At the HSE level, Mo substituting for Ti (site 1 of 5) in Ti5Ga11 (P4mm) (10% Mo) shows a density of states within about 0.4 eV of the Fermi energy of 0.304 states/eV per atom.
At the GGA-PBEsol level, a neutral Sc vacancy in ScPt2Zn (I4/mmm) (32-atom cell) shows a density of states within about 0.4 eV of the Fermi energy of 0.310 states/eV per atom.
At the HSE level, the (110) surface plane of AuAgCuIn₃ (C2/m, monoclinic) (14.1 Å film) shows a work function of 4.17 eV.
At the Stillinger-Weber (force field) level, HgZnSeTe (P3m1) shows a softest optical mode frequency at q = 0 (negative if unstable) of 33.61 cm⁻¹.
According to PET-OMat-S (machine-learned potential), BaWO₃ (Pm3̄m, cubic) has an atomic volume of 14.6 A^3/atom.
According to MS-B86bl, the (010) surface plane of CsRbAuP (Ama2, orthorhombic) (19.0 Å film) has a work function of 1.86 eV.
At the MACE-MPA-0 (machine-learned potential) level, LaSm₃N₄ (Pm3̄m, cubic) shows a ΘD (elastic) of 439.5 K.
At the GGA-PBEsol level, the neutral Cu interstitial in Fe₂P₂O₇ (P2₁/c, monoclinic) (44-atom cell) (remark: doubtful) shows a calculated maximum gap around the Fermi energy of 0.355 eV.
At the PET-OMat-S (machine-learned potential) level, a neutral Zr-site vacancy (3-fold site) in Zr₄ZnO₂ (P2₁/m, monoclinic) (28-atom cell, from the pure elements) shows a formation enthalpy of 1.12 eV.
According to rMS-RPBEl, Ba2IrGaN (P4/mmm) has a density of states within about 0.4 eV of the Fermi energy of 0.586 states/eV per atom.
At the r²SCAN level, the (010) surface plane of Ba₂Y₂O₅ (C2/m, monoclinic) (6.4 Å film) shows a calculated E_gap of 2.59 eV.
According to GGA-PBEsol, As substituting for Se (site 4 of 6) in Cd5HgSe6 (Cm) (1 in 18) (remark: doubtful) has a total spin magnetic moment of the cell of 0.427 μ_B and a highest spin magnetic moment among all atomic sites of 0.093 μ_B.
According to GGA-PBEsol, SnPtS₂Te₂ (Imm2, orthorhombic) has a density of states within about 0.4 eV of the Fermi energy of 0.283 states/eV per atom.
According to HSE, a neutral As-on-Mn antisite in RbMnAs (P4/nmm) (24-atom cell) has a density of states within about 0.4 eV of the Fermi energy of 0.189 states/eV per atom, a spin polarization near EF of -15.04 %, a total spin magnetic moment of the cell of 5.317 μ_B and a highest spin magnetic moment among all atomic sites of 4.155 μ_B.
At the r²SCAN+rVV10 level, a neutral Fe-site vacancy in WFe₄Zn (F4̄3m, cubic) (24-atom cell) shows a density of states within about 0.4 eV of the Fermi energy of 0.648 states/eV per atom, a spin polarization near EF of -4.29 %, a total spin magnetic moment of the cell of 29.06 μ_B and a highest spin magnetic moment among all atomic sites of 2.515 μ_B.
At the v2-sregTM level, a neutral Pt antisite on the Fe site (site 2 of 3) in Fe₃PtAl₄ (P4/mmm, tetragonal) (32-atom cell) shows a density of states within about 0.4 eV of the Fermi energy of 0.718 states/eV per atom, a spin polarization near EF of -19.49 % and a highest spin magnetic moment among all atomic sites of 0.875 μ_B.